First-principles data

[ωB97M(2)//PBE0-D3(BJ)] gas-phase reaction Ru(dmpd)2 + NH3 → Ru(dmpd)(NH2) + Hdmpd, dmpd: 2,4-dimethylpentadienyl (remark: not checked against measurements): enthalpy change of the reaction at 298 K = 203.4 kJ/mol
[RPBE + defect scattering theory] NiSi in Pnma, off-center substitutional N at the Ni site (remark: not checked against measurements): direction-averaged residual resistivity per atomic percent in the dilute limit = 27.1 μΩ cm per at.%
[r2SCAN+rVV10] single Cs atom on free-standing graphene with a three-atom vacancy, at its adsorption site (remark: this method missed its lab check): atom-to-midplane distance of the sheet = 2.52 Å
[PBEsol] oxygen-deficient Al-doped rutile TiO2 (2 Ti-site Al and 1 O vacancy in 16 f.u.), most stable candidate in the search, +1% biaxially strained (110) layer with monoclinic Cm symmetry (remark: not checked against measurements; the rutile cell can't hold a distortion that may lower it; for one orientation of the dopants): strain energy with respect to the stress-free structure = 8.8 meV per formula unit, mean biaxial stress (negative if compressive) = 4.5 GPa
[r2SCAN+rVV10] wurtzite GaN with Sb on 33.3% of the cation sites, stress-free, one quasi-random Ga32Sb16N48 cell, single domain (remark: not checked against measurements; functionals disagree widely): piezoelectric coefficient e33 = -1.56 C/m2
[HSE06 (relaxed in HSE06) + transition-state theory with r2SCAN prefactors] O-site vacancy in 1:1 In:Ga amorphous oxide (cation atomic ratio), simulation cell of 180 atoms, sample ID 2 (remark: a learned potential made the glass; not checked against measurements; corrected for the glass's own relaxation): activation energy Ea for diffusion of the defect with charge +2 between 100 and 400 °C = 1.13 eV, log10 of the diffusion pre-exponential factor D0 in cm²/s, charge state +2, 100 to 400 °C = -1.8
[r2SCAN] HfO2:In (Pca2₁, 6.25% cation-site substitution, 1.56% of O sites vacant for charge balance), single-domain (111) epitaxial film at 0% in-plane biaxial strain, single Hf30In2O63 SQS, 1 ∥ long axis, 3 ∥ polarization defined relative to the fluorite phase (remark: not checked against measurements): elastic constant C44 = 90 GPa, elastic constant C55 = 84 GPa, elastic constant C66 = 120 GPa
[ωB97M-V//PBE0-D3(BJ)] gas-phase reaction Si(OH)2 → Si(OH) + OH (remark: not checked against measurements): BDE at 298 K = 530.0 kJ/mol, free energy change ΔG for the reaction at 298 K, 1 bar = 485 kJ/mol, free energy change ΔG for the reaction at 500 K, 1 bar = 454 kJ/mol, free energy change ΔG for the reaction at 700 K, 1 bar = 423 kJ/mol
[r2SCAN] RuAl in Pm-3m, unsupported (100) film with a thickness of 0.75 nm, made, 5 atomic layers, symmetric Al termination: Fermi-level DOS per atom = 0.173 states/(eV atom)
[r2SCAN] baddeleyite-type HfO2, Ti(i) center, net magnetization 0 μB (q = +4), 1 μB (q = +3): mass-weighted displacement ΔQ between charge states +4 and +3 = 3.55 amu^½ Å, max. atomic displacement, +4/+3 = 0.28 Å
[HSE06] interstitial H near the interface of pseudomorphic Si on Si0.75Ge0.25(001), 1.3 Å into the Si from interface 1, bonded to 2 Si at charge +1, bonded to 1 Si at charge -1 (remark: one site in one model; a metastable level; this method missed its lab check; includes rebonding): trap energy ET − Ev in Si0.75Ge0.25 band-edge reference, vertical transition -1 → 0 = 0.11 eV, ionic relaxation energy in charge state 0 after a vertical transition from charge state -1 = 0.35 eV, mass-weighted displacement ΔQ between charge states 0 and -1 = 5.3 amu^½ Å
[HSE06] cubic GaAs, V(As) center, net magnetization 1 μB (q = 0), 0 μB (q = -1) (remark: one charge is never the lowest (negative U); such values missed their lab check): reorganisation energy λ for q = 0, starting at the q = -1 equilibrium geometry = 0.43 eV, reorganisation energy λ for q = -1, starting at the q = 0 equilibrium geometry = 0.70 eV
[B2GP-PLYP-D3(BJ)//ωB97X-D3(BJ)] gas-phase ion-pair formation e⁻ + GeMe3(iPr) → GeMe3⁻ + iPr⁺ + e⁻ (remark: not checked against measurements): thermochemical threshold at 0 K = 9.32 eV
[PBE0-D3(BJ)//ωB97X-D3(BJ)] the gas-phase dissociative ionization e⁻ + RuH2(PF3)4 → RuH(PF3)4⁺ + H + 2 e⁻ (remark: not checked against measurements): thermochemical threshold at 0 K = 10.36 eV
[optB88-vdW//rev-vdW-DF2] CCN adsorbed at the Si-terminated (011) face of MnP-structured RhSi, with axes b < a < c (remark: the same calculation in rev-vdW-DF2 missed its lab check): energy of formation from CH4(g), NH3(g) and H2(g) = 4.60 eV
[DD-PBE0 + transition-state theory with r2SCAN prefactors] interstitial H in amorphous In-Ga-Zn oxide (In:Ga:Zn = 1:1:2), 162-atom sample no. 2 (remark: a learned potential made the glass; the activation energy is too high, to judge by measurements): activation energy Ea for diffusion of the defect with charge +1 between 100 and 400 °C = 1.04 eV, log10 of the diffusion pre-exponential factor D0 in cm²/s, charge state +1, 100 to 400 °C = -2.8
[rev-vdW-DF2] an adlayer of Al(CH3) on Ni(111), 0.85 nm² cell (remark: not checked against measurements; the surface itself rearranges; at best metastable in rev-vdW-DF2): mean formation energy per adsorbate at 13.0 per nm², against Al(s), CH4(g) and H2(g) = 0.14 eV
[HSE06//r2SCAN+rVV10] Si0.5Ge0.5(100)-(2×1), one H on each dimer atom, with 1.6 H nm⁻² subsequently substituted by F, reaction H(surface) + HF(g) → F(surface) + H2(g), surface area of 1.23 nm² per cell (remark: r2SCAN+rVV10 missed its lab check on metals; one random arrangement of the alloy): mean reaction energy between zero coverage and this coverage = -0.85 eV, mean energy of reaction for raising the coverage from 0.8 per nm² to this value = -0.86 eV
[r2SCAN+rVV10] Si28B6P4O75 glass (a borophosphosilicate with Si, B and P in the atomic proportions 14:3:2), reaction B-O + H2O → B-OH + H-O of one molecule with one B-O bond, one reaction site chosen for a low transition state: 1.37 Å bond, attacked B 3-fold coordinated by O, leaving O linked to 1 B and 1 Si at 123° from the bond (remark: this method missed its lab check on reaction energies; the glass is a bond-switching model; other bonds change too): free energy change of the reaction at 25 °C with every gaseous species at 1 bar = 0.15 eV, free energy change of the reaction at 400 °C with every gaseous species at 1 bar = 0.80 eV, free energy change of the reaction at 900 °C with every gaseous species at 1 bar = 1.63 eV
[r2SCAN+rVV10] one Pb atom on free-standing graphene with a divacancy whose 4 rim atoms are replaced by N (remark: not checked against measurements): out-of-plane migration barrier through the layer from the landing site = 4.99 eV
[B2GP-PLYP-D3(BJ)//ωB97X-D3(BJ)] gaseous CuF(dmap), name: (1-dimethylamino-2-propoxo)fluorocopper (remark: not checked against measurements; the double hybrid and the other functionals disagree): EA_v = 1.79 eV, vertical electron detachment energy of the anion = 3.20 eV
[ωB97M-V/SMD//B3LYP-D4] oxidation of the Ge–Si bond in the SiGe cluster model Ge(SiH3)(OH)2-SiH3 by HO2⁻ in water, stepwise oxidative pathway, 1 M etchant, 6 added explicit waters (remark: this method missed its lab check; ωB97M-V's barriers for Ge and SiGe are far above those from measured etch rates): gas-phase electronic energy component of the Gibbs free energy of activation at 25 °C = -147.8 kJ/mol, contribution of implicit solvation to the free energy of activation at 25 °C = 98.2 kJ/mol, vibrational zero-point term in the activation Gibbs energy at T = 25 °C = 12.7 kJ/mol, thermal enthalpy part of the Gibbs energy barrier at 25 °C = -2.4 kJ/mol, entropic contribution (−TΔS‡) to the Gibbs free energy of activation at 25 °C = 59.4 kJ/mol
[optB88-vdW//rev-vdW-DF2] the reaction CH2CH* → C2H2* + H* on Si-terminated IrSi(011) (axes b < a < c) (remark: not checked against measurements): surface reaction energy ΔE, each adsorbate in its own cell = 0.23 eV
[r2SCAN] non-crystalline In–Ga–Zn oxide with [In]:[Ga]:[Zn] = 2:3:1, O atom (bonded to 3 In; 3.07 Å from the defect) at an O vacancy holding one H (charge -1; as H on metal; the missing O was bonded to 1 In and 2 Ga; nearest metals Ga at 1.6 Å, Ga at 2.2 Å, In at 2.5 Å, Ga at 2.7 Å and Ga at 3.5 Å) (remark: not checked against measurements; a learned potential made the glass; it may ionize in a larger cell; metals trap two of the electrons, and in HSE06 such forms are almost never as stable as charge +1; without the cell's charged background, about 0.2 eV higher per unit of positive charge; with the core hole its sign may differ): initial-state ΔBE(O 1s) vs. the O mean in the defect-free film = -0.53 eV, O 1s binding energy shift in the initial-state approximation, relative to the same atom without the defect = -0.10 eV